{"compound": "3C-SiC", "space_group": "F-43m, cubic", "system": "Cl on the C site, 3C polytype, charge +2, spin 1/2, about Td symmetry, nucleus: Cl with 4 Si at 2.30 to 2.31 Å, part of the defect, 2.3 Å from the atom with the most spin", "method": "DFT-HSE06", "remark": "the cell is far too small for this state; the isotropic part lacks core polarization; in a test radical the isotropic part was over 25% off the all-electron value", "chlorine-35 hyperfine interaction principal value closest to zero [MHz]": 98.5, "³⁵Cl principal hyperfine coupling constant of intermediate magnitude [MHz]": 98.5, "largest-magnitude principal value of the ³⁵Cl hyperfine tensor [MHz]": 98.5}